Computed values

| Crystal | Space group | Functional | Remark | Result | measured |
|---|---|---|---|---|---|
| Cs3 Si1 Te3 | C2/m, monoclinic | r2SCAN+rVV10 shifted to the HSE06 gap | - | refractive index at 589 nm at 49° to the c axis 2.28; refractive index along the b axis at 589 nm 2.37; refractive index at 589 nm for light polarized at 24° to a 2.37 | - |
| Ba2NiCuN | P4/mmm | r2SCAN | - | CIELAB lightness L* 71; colour parameter a* -1; CIE b* 1; chroma (C*<sub>ab</sub>) 1 | - |
| Ho1 Ni4 P2 | P4<sub>2</sub>/mnm, tetragonal | r2SCAN | - | resistivity–mean free path product along the worst axis 19.7 ×10⁻¹⁶ Ω m² | - |
| Sc2PtAuGa4 | Amm2 | r2SCAN | - | CIELAB lightness L* 79; colour parameter a* 0.00; CIE b* 2; chroma (C*<sub>ab</sub>) 2 | - |
| Ba3Bi(BO3)3 | R-3 | r2SCAN | - | energy above the convex hull 0.0 meV/atom; cohesion energy 6.01 eV/atom; ρ<sub>calc</sub> 5.64 g/cc; ΔH<sub>f</sub> (incl. SOC) -2.696 eV/atom | - |
| Ba1 Mg9 Zn3 | C2/m, monoclinic | r2SCAN | - | reflectance at a wavelength of 450 nm 78 %; reflectance at a wavelength of 550 nm 79 %; reflectance at a wavelength of 633 nm 80 %; reflectance at a wavelength of 650 nm 80 % | - |
| Co1 Pd2 Sc8 | C2/m, monoclinic | r2SCAN | - | N(E<sub>F</sub>) 0.87 per eV per atom | - |
| La3 Pd1 Pt2 Sn3 | P-62m, hexagonal | r2SCAN | - | formation energy -1.1 eV/atom | - |
| B1 C1 Hf2 | Cmcm, orthorhombic | r2SCAN | - | shortest B–B bond length 1.90 angstrom; minimum Hf–C interatomic distance 2.23 angstrom | - |
| Fe1 Ni1 P2 Sr1 | I-4m2, tetragonal | r2SCAN | - | EFG tensor eigenvalue V<sub>zz</sub> for Ni -0.29 ×10²¹ V/m²; EFG asymmetry parameter η at the Ni site 0.03; absolute value of the nuclear quadrupole coupling constant of nickel 1.12 MHz; position of the highest-frequency peak in the nickel NQR spectrum 0.560 MHz; EFG tensor eigenvalue V<sub>zz</sub> for P -1.43 ×10²¹ V/m²; EFG asymmetry parameter η at the P site 0.40 | - |
| As1 Se3 Sn4 | I4/mmm, tetragonal | r2SCAN+rVV10 | - | plasma energy ħω_p 3.87 eV; r.m.s. Fermi speed 6.58 ×10⁵ m/s; ρ<sub>0λ</sub> product 23.4 ×10⁻¹⁶ Ω m²; min. plasma freq. 2.87 eV; ħω_p (max) 4.28 eV; ρ × λ (best axis) 19.6 ×10⁻¹⁶ Ω m² | - |
| Br6 Sn1 Tl1 Y1 | P-31c, trigonal | r2SCAN+rVV10 | - | conduction-band density-of-states effective mass 4.1 m_0; effective DOS N<sub>c</sub> (T = 300 K) 2.1e+20 per cm³; energy difference between the first and second conduction bands 0.00 eV; m<sub>h</sub>* 1.1 m_0; m<sub>h</sub>* (DOS) 1.0 m_0; effective valence band density of states (300 K) 2.6e+19 per cm³ | - |
| B4 Eu1 O12 Sc3 | C2/c, monoclinic | r2SCAN | - | energy above the convex hull 11 meV/atom; cohesion energy 6.86 eV/atom; ρ<sub>calc</sub> 3.98 g/cc | - |
| Cu1 Eu1 S2 Sc1 Se1 | Cmcm, orthorhombic | r2SCAN+U | - | mean Eu spin magnetic moment including the spin polarization it induces 6.98 μ_B | - |
| K1 Rh1 Te2 | R-3m, rhombohedral | r2SCAN+rVV10 shifted to the HSE06 gap | - | ordinary refractive index at 589 nm 4.60; refractive index at 589 nm for light polarized along c 2.83 | - |
| Rb2KYCl6 | P21/c | r2SCAN+rVV10 | - | energy above the convex hull 9 meV/atom; cohesion energy 3.99 eV/atom; ρ<sub>calc</sub> 2.67 g/cc | - |
| Ir1 Mn1 Si1 | Pnma, orthorhombic | r2SCAN | - | average Bader volume of Mn 11.0 Å3; average Bader volume of Ir 21.9 Å3; average Bader volume of Si 9.8 Å3 | - |
| Fe3 Si1 | Immm, orthorhombic | r2SCAN | - | ε<sub>2</sub> at 3 eV excluding the intraband (Drude) term 12; ε<sub>2</sub> at 5 eV excluding the intraband (Drude) term 7.6 | - |
| pyrite-type NiAs2 | Pa-3 | r2SCAN | - | shear modulus G 75.3 GPa; Young's modulus of elasticity 189 GPa; Poisson's coefficient ν 0.25; ρ<sub>calc</sub> 7.29 g/cc; bulk modulus 127 GPa; universal anisotropic index 0.62 | density 7.24 g/cm³ (pyrite, 298 K) |
| Ni1 Rh3 Y4 | Pmmm, orthorhombic | r2SCAN | metallic, and in good metals electrons carry most of the heat | ratio of bulk to shear moduli (K/G) 3.02; longitudinal sound velocity 4.54 km/s; transverse sound velocity 2.18 km/s; mean sound speed 2.45 km/s; T<sub>Debye</sub> 269 K; minimum phonon thermal conductivity 0.68 W/(m·K) | - |
| Ca2 Fe1 O6 Pt1 | P2<sub>1</sub>/c, monoclinic | r2SCAN+U | - | Fe-projected spin moment magnitude from a calculation with spin-orbit coupling 3.90 μ_B; Pt-projected spin moment magnitude from a calculation with spin-orbit coupling 0.02 μ_B | - |
| KNbO2F2 | P21/m | r2SCAN | - | volume per atom 16 Å3/atom | - |
| Am | Fm-3m, cubic | r2SCAN | - | unscreened Drude plasma frequency ħω_p 2.48 eV; energy of the lowest plasmon mode 7.86 eV; localised surface plasmon Q factor (−ε<sub>1</sub>/ε<sub>2</sub>) for 633 nm light 0.02; α<sub>s</sub> (opaque sample) 42 %; luminous transmittance of a 10 nm thick film 22 %; ⟨ε<sub>2</sub>^inter⟩ (800–2500 nm) 37 | - |
| Ag2 Cl4 Ni1 | Cmmm, orthorhombic | HSE06 | - | calculated band gap 2.9 eV | - |